When the band of the Si-O stretch of O bonded to Hf and Si (mixed with the Hf-O stretch of O bonded to Hf and Si; one mode per cell) at the reacting site after the step O-H* + HfBr4 → O-HfBr3* + HBr on (101)-oriented alpha-cristobalite SiO2 with 4.9 Q3 Si-OH surface sites per nm² (lateral cell size 1.6 nm²) is calculated with rev-vdW-DF2 (remark: not checked against measurements; the product may have lower forms), the infrared intensity I_⊥ (per cell, field perpendicular to the surface plane) is 390 km/mol.
We ran GGA-PBEsol on the band of the rock of NH2 bonded to Mo (one mode per cell) at the reacting site after the step N-MoF5* + NH3 → N-MoF4(NH2)* + HF (earlier: MoF6 binds at N-H and loses F as HF; one surface proton had also moved) on β-Si3N4(0001) with surface densities of 6.0 nm⁻² for NH2 and 6.0 nm⁻² for NH (lateral cell size 1.5 nm²) (remark: not checked against measurements; the product may have lower forms) and found that its infrared intensity I_⊥ (per cell, field perpendicular to the surface plane) is 20 km/mol.
We ran GGA-PBEsol on the band of the antisymmetric deformation of CH3 bonded to Si (18 modes per cell) on (111) face of silicon with one CH3 grafted onto each outermost silicon atom (lateral cell size 1.2 nm²) (remark: not checked against measurements; rough, from few k-points) and found that its IR band intensity per simulation cell (sum over both field directions parallel to the surface) is 46 km/mol.
We ran GGA-PBEsol on the band of the skeletal bend at Ge bonded to three Ge and O (mixed with the Hf-O stretch of OH bonded to Ge and Hf; antisymmetric Hf-Cl stretch of Cl bonded to Hf; one mode per cell) at the reacting site after the step O-H* + HfCl4 → O-HfCl3* + HCl on OH/H-terminated Ge(100)-(2×1) (one of each per dimer, all OH on the same side of the dimer row) (lateral cell size 1.3 nm²) (remark: not checked against measurements; the product may have lower forms; rough, from few k-points) and found that its IR band intensity per simulation cell (sum over both field directions parallel to the surface) is 110 km/mol.
We ran GGA-PBEsol on the band of the O-H stretch of weakly hydrogen-bonded OH bonded to two Al (mixed with the O-H stretch of OH bonded to two Al; one mode per cell) at the reacting site after the step O-H* + SiH2Cl2 → O-SiH2Cl* + HCl on hydroxylated alpha-Al2O3 (0001) carrying 15.3 × 10¹⁴ bridging OH/cm² (lateral cell size 1.4 nm²) (remark: not checked against measurements; the product may have lower forms) and found that its infrared intensity I_⊥ (per cell, field perpendicular to the surface plane) is 99 km/mol.
We ran GGA-PBEsol on the band of the skeletal bend at Al bonded to four N (mixed with the antisymmetric Al-N stretch of N bonded to three Al and Si; skeletal bend at Si bonded to three C and N; the lower in wavenumber of 2 such; one mode per cell) at the reacting site after the step SiMe3(NMe2) → SiMe3* + NMe2* on bare AlN(10-10) (lateral cell size 0.9 nm²) (remark: not checked against measurements; the product may have lower forms) and found that its infrared intensity I_⊥ (per cell, field perpendicular to the surface plane) is 1.4 km/mol.
We ran GGA-PBEsol on the band of the rock of CH3 bonded to Si (mixed with the antisymmetric Si-C stretch of CH3 bonded to Si; the 2nd highest in wavenumber of 3 such; 2 modes per cell) at the reacting site after the step O-H* + SiMe3(NMe2) → O-SiMe3* + HNMe2 on hydroxylated wurtzite ZnO(0001), with 5.6 bridging OH per nm² (1.1 nm² cell) (remark: not checked against measurements; the slab has an unscreened polarization field; the product may have lower forms; rough, from few k-points) and found that its IR band intensity per simulation cell (sum over both field directions parallel to the surface) is 53 km/mol.
When the band of the bend of OH bonded to two Hf (the highest in wavenumber of 4 such; one mode per cell) at the reacting site before the step (O)2HfCl2* + H2O → (O)2HfCl(OH)* + HCl (earlier: HfCl4 binds at O-H and loses Cl as HCl, then the grafted group loses Cl as HCl to another O-H) on hydroxylated m-HfO2(-111) with 2.3 terminal and 2.3 bridging OH groups per nm² (lateral cell size 1.3 nm²) is calculated with r²SCAN+rVV10 (remark: not checked against measurements), the infrared intensity I_⊥ (per cell, field perpendicular to the surface plane) is 1.1 km/mol.
When the band of the O-H stretch of hydrogen-bonded OH bonded to two Ga (the 2nd highest in wavenumber of 4 such; 2 modes per cell) on hydroxylated β-Ga2O3(010), with 5.8 terminal OH and 5.8 bridging OH per nm² (1.4 nm² cell) is calculated with GGA-PBEsol (remark: not checked against measurements; rough, from few k-points), the IR band intensity per simulation cell (sum over both field directions parallel to the surface) is 3400 km/mol.